Computed values

| Compound | Space group | System | Theory | Remark | Result |
|---|---|---|---|---|---|
| BaCaTe4 | P4/nbm | N on Te's site | HSE | - | transition level above valence band (0/-1) 0.03 eV; transition level below conduction band (0/-1) 0.82 eV |
| rhombohedral dysprosium oxyfluoride | - | C dopant on an O site, under the most favorable growth conditions for the defect | r2SCAN with HSE06 band edges | further charges may be stable | formation energy with Fermi level at valence band top (charge -2) 11.83 eV |
| orthorhombic magnesium silicon nitride | - | antisite Si on the Mg sublattice | HSE | - | transition level above valence band (+2/0) 3.80 eV; transition level below conduction band (+2/0) 1.73 eV; transition level above valence band (0/-1) 4.79 eV; transition level below conduction band (0/-1) 0.74 eV; transition level above valence band (-1/-2) 4.89 eV; transition level below conduction band (-1/-2) 0.64 eV |
| Ni2ZnGe | Fm-3m | (111) surface, ending in Ni over Ge | r²SCAN | - | work function 4.42 eV |
| orthorhombic trilithium hexafluoroaluminate | - | O dopant on a F site, site 4a: 0.01 0.41 0.66 | r2SCAN with HSE06 band edges | - | emission width at 300 K (electron capture at charge 0) 0.99 eV |
| aragonite-type lead carbonate | - | S dopant on an O site, 4c site (0.1, 0.25, 0.59) | HSE | - | transition level above valence band (+1/0) 0.91 eV; transition level below conduction band (+1/0) 3.72 eV |
| cotunnite-type calcium hydride | Pnma | Sr dopant on a Ca site | r2SCAN with HSE06 band edges | - | transition level above valence band (+2/0) 0.92 eV; transition level below conduction band (+2/0) 3.14 eV |
| F$_{6}$Rb$_{2}$Th | P-62m | antisite Th on the Rb sublattice | r2SCAN with HSE06 band edges | - | transition level above valence band (+3/+2) 7.23 eV; transition level below conduction band (+3/+2) 1.50 eV; transition level above valence band (0/-1) 8.23 eV; transition level below conduction band (0/-1) 0.49 eV |